formula  system  method  remark  F 1s binding energy (referenced to the vacuum level of the adsorbate-free surface, calibrated to one measured line) [eV]
AlN(0001) surface with three F atoms per four surface Al atoms  surface F atom (bonded to Al; 0.1 Å below the adsorbate-free surface's top heavy atom; F-Al 1.67 Å) beside intact adsorbed HCl, coverage 1.00 per nm²  PBEsol ΔSCF on r2SCAN+rVV10 geometries  its lab check passed, but had no case like this; the slab has an unscreened polarization field; the slab's own field lowers the top's lines by roughly 0.55 eV against the substrate's; at best metastable, as a reacted form is lower; a bond of the surface opens  690.38
aminated monoclinic HfO2(001), with 3.8 bridging NH2 and 3.8 bridging OH per nm²  F atom (bonded to B, and to Hf of the surface) of intact adsorbed BF3, coverage 0.95 per nm²  r2SCAN ΔSCF on r2SCAN+rVV10 geometries  its lab check passed, but had no case like this; the surface is metastable, as it has a lower form  690.46